First-principles data

[GFN1-xTB (tight binding)] epsilon-TiO, +3% biaxial strain in the (0001) plane: softest optical mode frequency at q = 0 (negative if unstable) = 111.5 1/cm
[r2SCAN meta-GGA] FeB-type HfSi (space group Pnma, no. 62), +1.5% biaxial strain in the (100) plane, other dimensions held: softest optical mode frequency at q = 0 (negative if unstable) = 102.5 1/cm
[r2SCAN meta-GGA] monoclinic Y6In2GaP3 (space group C2/m, no. 12): softest optical mode frequency at q = 0 (negative if unstable) = 50.05 1/cm
[DFT (PBEsol)] cubic TiTa2Ru (space group F-43m, no. 216), at 9 GPa: softest optical mode frequency at q = 0 (negative if unstable) = 179.0 1/cm
[DFT (PBEsol)] trigonal Mg2Hg2SSe3 (space group P3m1, no. 156): softest optical mode frequency at q = 0 (negative if unstable) = 20.49 1/cm
[HSE06 hybrid DFT] orthorhombic Zr2TaNbGe2 (space group Immm, no. 71), +3% biaxial strain in the (001) plane: softest optical mode frequency at q = 0 (negative if unstable) = 111.5 1/cm
[r2SCAN meta-GGA] orthorhombic HfNb5 (space group Cmmm, no. 65): softest optical mode frequency at q = 0 (negative if unstable) = 86.86 1/cm
[DFT (PBEsol)] orthorhombic Hf2CoP (space group Amm2, no. 38): softest optical mode frequency at q = 0 (negative if unstable) = 120.4 1/cm
[DFT (PBEsol)] anti-ThCr2Si2-type La2BiO2, +2.25% shear strain between [001] and [100]: softest optical mode frequency at q = 0 (negative if unstable) = 60.43 1/cm
[DFT (PBEsol)] VO2(R), +0.75% biaxial strain in the (110) plane: softest optical mode frequency at q = 0 (negative if unstable) = -263.5 1/cm
[vdW-DF-cx] rhombohedral HfS2 (space group R-3m, no. 166): softest optical mode frequency at q = 0 (negative if unstable) = 149.3 1/cm
[DFT (PBEsol)] monoclinic Au2CaSnS3Te (space group Cm, no. 8): softest optical mode frequency at q = 0 (negative if unstable) = 18.03 1/cm
[HSEsol] rhombohedral Sr2PtZn (space group R3m, no. 160): softest optical mode frequency at q = 0 (negative if unstable) = 74.78 1/cm
[HSE06 hybrid DFT] hexagonal RuCu3 (space group P-6m2, no. 187): softest optical mode frequency at q = 0 (negative if unstable) = 72.89 1/cm
[rVV10] Zr3S2Se4 (space group P3m1): softest optical mode frequency at q = 0 (negative if unstable) = 21.81 1/cm
[r2SCAN meta-GGA] tetragonal Ta4N3 (space group I4/mmm, no. 139), +2.4% uniaxial strain along [001]: softest optical mode frequency at q = 0 (negative if unstable) = -35.56 1/cm
[DFT (PBEsol)] rhombohedral Zr2GaN (space group R-3m, no. 166): softest optical mode frequency at q = 0 (negative if unstable) = 122.5 1/cm
[PET-OMAD-S (machine-learned potential)] triclinic Cu2HgGeTeSSe2 (space group P1, no. 1): softest optical mode frequency at q = 0 (negative if unstable) = 33.84 1/cm
[DFT (PBEsol)] GaAlNP (space group Pmc21): softest optical mode frequency at q = 0 (negative if unstable) = 102.2 1/cm, directionally averaged lattice thermal conductivity κL at 300 K = 32.81 W m⁻¹ K⁻¹, average lattice thermal conductivity of the isotopically pure crystal at 300 K = 33.50 W m⁻¹ K⁻¹
[r2SCAN meta-GGA] tetragonal Cd2SnSiAs4 (space group I-42m, no. 121), +1.2% uniaxial strain along [100]: softest optical mode frequency at q = 0 (negative if unstable) = 49.28 1/cm
[HSE06 hybrid DFT] V3SnC2 (space group P63/mmc): softest optical mode frequency at q = 0 (negative if unstable) = 47.53 1/cm
[r2SCAN meta-GGA] Sr2CaMoO6 (space group C2/m): softest optical mode frequency at q = 0 (negative if unstable) = 70.62 1/cm
[r2SCAN meta-GGA] monoclinic AuZrPO5 (space group C2/c, no. 15): softest optical mode frequency at q = 0 (negative if unstable) = -149.8 1/cm, mean electronic dielectric constant ε∞ = 3.967, zero-frequency electronic refractive index (directional average) = 1.992
[DFT (PBEsol)] In3AlP2 (space group Ibam), on the lattice of Na3AlP2: softest optical mode frequency at q = 0 (negative if unstable) = -71.32 1/cm